First-principles data

- ZnIn2Se4 [I-4]: r2SCAN+rVV10 and r2SCAN 16 component of the elastic stiffness tensor in Voigt notation 0.5 GPa